{"formula": "tetragonal AgBaPS4", "sg": "I-4", "xc": "HSE", "theoretical bandgap [eV]": 3.6}
{"formula": "trigonal Sn5C3Ge2", "sg": "P3m1", "xc": "GGA-PBEsol", "formation energy per atom [eV atom⁻¹]": 0.7}
{"formula": "tetragonal SnCuAg2", "sg": "P4/mmm", "xc": "r²SCAN+rVV10", "theoretical bandgap [eV]": 0.0}
{"formula": "coesite (SiO2)", "sg": "C2/c", "case": "-2.4% uniaxial strain along [001], other dimensions held", "measured": "unstrained SiO2 (amorphous): band gap 9.3 eV (photoconductivity)", "xc": "DD-RSH-CAM", "remark": "doubtful: a label or description may not fit the structure that was computed", "theoretical bandgap [eV]": 10.5}